Calculated properties

| compound | system | theory | remark | result |
|---|---|---|---|---|
| freestanding (101)-oriented tetragonal Hf0.5Zr0.5O2 (P42/nmc) thin film with a thickness of 5 cation layers | indexed on a 3.6 × 3.6 × 5.2 Å cell, Hf and Zr in alternate planes, with 6 H2O taken up on each face per 45 Å² cell | one-shot HSE06 on r2SCAN+rVV10 orbitals and geometries | not checked against measurements | energy with respect to the bulk monoclinic (P21/c) phase and isolated H2O at 0 K -40.9 meV per cation; bulk energy difference ΔE, parent phase minus monoclinic (P21/c) phase 125.9 meV per cation |
| M-phase (P21/c) ZrO2 (100) film with 6 layers of metal ions and vacuum on both sides | with 3 H2O taken up on each face per 28 Å² cell | one-shot HSE06 on r2SCAN+rVV10 orbitals and geometries | not checked against measurements | energy with respect to the bulk monoclinic (P21/c) phase and isolated H2O at 0 K -69.5 meV per cation |
| a free-standing (010) film of 6 cation layers cut from polar orthorhombic (Pca21) HfO2 | polar axis c, with 2 H2O taken up on each face per 26 Å² cell | r2SCAN on r2SCAN+rVV10 geometries | not checked against measurements | energy with respect to the bulk monoclinic (P21/c) phase and isolated H2O at 0 K 11.5 meV per cation; bulk energy difference ΔE, parent phase minus monoclinic (P21/c) phase 61.7 meV per cation |